PBEsol on HSE06 geometries run on ferroelectric orthorhombic HfO2, (Sr_Hf + V_O) complex, charge +1, spin 1/2, on the O site with 3 Hf at a mean 2.10 Å, about C1 symmetry, nucleus: Hf with 7 O at 2.05 to 2.26 Å, 2.08 Å from the atom with the most spin (remark: this charge is never the stable one; the electron may be partly the host's own; the isotropic part lacks core polarization) finished: isotropic hyperfine coupling constant of ¹⁷⁷Hf = -16.7 MHz, dipolar ¹⁷⁷Hf hyperfine coupling constant T (A∥ = a_iso + 2T) = -0.51 MHz
DD-PBE0 on HSE06 geometries run on HfO4Zr in Pc, (Mg_Hf + W_Hf) complex, polar orthorhombic phase, Hf and Zr in alternate (001) planes, charge -1, spin 1/2, about C1 symmetry, nucleus: Hf with 7 O at 2.03 to 2.26 Å, 3.81 Å from the atom with the most spin (remark: hardly checked against measurements for such a metal; the isotropic part lacks core polarization) finished: isotropic hyperfine coupling constant of ¹⁷⁷Hf = 3.50 MHz, dipolar ¹⁷⁷Hf hyperfine coupling constant T (A∥ = a_iso + 2T) = 0.35 MHz